## orthorhombic La₃Pt₂Au₃ (Cmcm, No. 63)
r²SCAN results
average Bader volume per La atom: 21.5 Å3
average Bader volume per Pt atom: 24.9 Å3
average Bader volume per Au atom: 26.4 Å3

## tetragonal CoAuAl₂ (P4/mmm, No. 123)
r²SCAN results
average Bader volume per Co atom: 18.5 Å3
average Bader volume per Au atom: 23.7 Å3
average Bader volume per Al atom: 6.3 Å3